## monoclinic terbium niobate
r2SCAN results
calculated density: 7.04 g/cm3
energy above the convex hull of competing phases: -120 meV per atom

## Ag2HgSiO4 (Fmm2, orthorhombic)
r2SCAN results
calculated density: 7.34 g/cm3
energy above the convex hull of competing phases: 81 meV per atom
cohesive energy (E_coh): 4.00 eV per atom

## defect chalcopyrite cadmium indium telluride
HSE06 results
calculated minimum direct energy gap: 1.67 eV
calculated E_gap with SO coupling: 1.36 eV
experiment: smallest direct gap 1.25 eV, band gap 1.15 eV (indirect)

## NiAs-type PtSn (P63/mmc, hexagonal), (20-21) facet
RPBE results
electron work function: 4.33 eV

## KGe3As3 (Pnma, orthorhombic)
HSE06 results
calculated minimum direct energy gap: 1.57 eV
calculated E_gap with SO coupling: 1.51 eV

## MgHgSi2As4 (I-4)
r²SCAN+rVV10 results
modulus of rigidity (G): 33 GPa
Young's modulus (Y): 86 GPa

## Co5Si (Pmmn, orthorhombic)
r2SCAN results
modulus of rigidity (G): 71 GPa
Young's modulus (Y): 189 GPa

## Ga5P3Te3 (Cc, monoclinic)
HSE06 results
formation enthalpy: -0.44 eV per atom

## orthorhombic zinc germanium nitride (Pna21, orthorhombic)
r²SCAN+rVV10 results
formation enthalpy: -0.40 eV per atom

## Cs2CoO3 (Cmcm, orthorhombic)
r²SCAN+U results
maximum local moment m_max: 2.85 μ_B
μ_0M: 0.00 T
energy of the lowest non-ferromagnetic order relative to the ferromagnetic state: -296 meV per magnetic atom

## Er4Sb3Se (R-3m, rhombohedral)
r²SCAN+rVV10 results
K_0: 73 GPa

## PtIn (P6/mmm, hexagonal), without spin polarization
r2SCAN results
average volume per atom: 20.5 Å³/atom

## Zr4N5 (C2/m, monoclinic)
r2SCAN results
Wulff shape elongation: 1.09
Wulff shape flatness: 1.033
Wulff area fraction of the main facet family: 41 %
area-weighted mean surface energy from the Wulff construction: 1.39 J/m2
energy of formation for a particle 5 nanometres in size: -1.686 eV per atom
Wulff shape sphericity Ψ: 0.87

## SrYPd2 (Amm2, orthorhombic)
r2SCAN results
total magnetic moment per atom: 0.00 μ_B/atom

## BeHfTe (P63/mmc)
r²SCAN+rVV10 results
calculated density: 8.34 g/cm3
energy above the convex hull of competing phases: 170 meV per atom
cohesive energy (E_coh): 4.85 eV per atom
electronic density of states at the Fermi level N(E_F): 0.35 per eV per atom

## LaMgTl (P-62m, hexagonal)
r2SCAN results
mean formation energy of a set of vacancies: 1.72 eV